Computed values

Crystal	Symmetry	System	Functional	E$_{vac}$ − E$_{F}$ [eV]
Pd$_{4}$Ni$_{3}$	#139	(001) facet	r2SCAN meta-GGA	4.91
La2Th3	Immm	(110) surface	r²SCAN+rVV10	3.47
LaAgFe2O6	R32	(10-14) surface	r2SCAN meta-GGA	5.75
LaMnSiB3	I4/mmm	(112) surface	r2SCAN meta-GGA	3.48
triniobium aluminide (Nb$_{3}$Al)	#86	(130) facet	r2SCAN meta-GGA	4.05
Mn$_{3}$CuF$_{8}$	#12	(001) facet	r²SCAN+U	6.41
iron palladium (FePd)	#141	(213) facet	r2SCAN meta-GGA	4.40
Ga$_{2}$Ni$_{3}$As	#62	(031) facet, no spin	GGA-PBEsol	4.49
NbMnAs	Pnma	(013) surface	r2SCAN meta-GGA	4.03
WKO$_{3}$	#221	(210) facet	r2SCAN meta-GGA	2.79
Pd$_{2}$Ni	#139	(102) facet	r2SCAN meta-GGA	4.73
Ni$_{2}$La$_{5}$	#15	(100) facet, no spin	r2SCAN meta-GGA	2.56
FeMnCeB$_{6}$	#44	(110) facet	r2SCAN meta-GGA	3.44
Ti$_{3}$BaN$_{4}$	#129	(001) facet	r2SCAN meta-GGA	2.23
GaVTi$_{2}$	#63	(221) facet	GGA-PBEsol	4.32
dimanganese phosphide (Mn$_{2}$P)	#225	(210) facet	r2SCAN meta-GGA	4.46
WIr$_{2}$O$_{6}$	#136	(110) facet	r2SCAN meta-GGA	5.43
Mn$_{3}$W$_{2}$Li$_{4}$H$_{18}$	#44	(100) facet, no spin	r2SCAN meta-GGA	4.61
Co$_{2}$MnP	#225	(111) facet	r2SCAN meta-GGA	4.64
Co$_{4}$Fe$_{9}$	#87	(510) facet	r2SCAN meta-GGA	4.92
Nb7O8	Cmmm	(010) surface	r2SCAN meta-GGA	3.04
Sn$_{2}$CoMnTh	#129	(112) facet	r2SCAN meta-GGA	4.03
MnCoB	Fmmm	(101) surface	r2SCAN meta-GGA	4.15
Ru$_{3}$LuB$_{2}$	#191	(20$\bar{2}$1) facet	r2SCAN meta-GGA	4.17
Al$_{5}$Os$_{8}$Re$_{2}$Ta$_{5}$	#139	(102) facet	r2SCAN meta-GGA	4.60
GaPd$_{6}$V	#123	(113) facet	r2SCAN meta-GGA	4.67
TiMn$_{2}$Si	#225	(110) facet	r2SCAN meta-GGA	4.53
Cu2Sb-type MnAlGe	P4/nmm	(110) surface	GGA-PBEsol	4.00
Fe$_{2}$ZrGe$_{2}$	#139	(103) facet	r2SCAN meta-GGA	4.27
Al$_{10}$Co$_{3}$Fe$_{7}$	#10	(106) facet	r2SCAN meta-GGA	4.73
Al$_{3}$MnCa$_{2}$	#166	(02$\bar{2}$1) facet	r2SCAN meta-GGA	3.32
GaMn$_{4}$Ge	#10	(110) facet	r2SCAN meta-GGA	4.35